Computed values

formula, symmetry, case, method, atomic volume [A^3/atom]
Ag2CdGeSeTe3, Cm, "Cm configuration, 50% heteroatomic pairs", PET-OMat-S (machine-learned potential), 31.7
Pb6CdS7, I4/mmm, ε_biax = -0.5% in the (001) plane, PBEsol, 24.7